[DFT-PBE] cubic Cs3CuF6 (Fm-3m): largest atom-resolved magnetic moment = 1.10 μB, μ0M = 0.00 T, E(lowest non-FM order) − E(FM) = -6.1 meV per magnetic atom
[the free ion's multiplets] tetragonal SbSeU (P4/nmm): free-ion μ_eff of the f ion at room temperature = 3.8 μB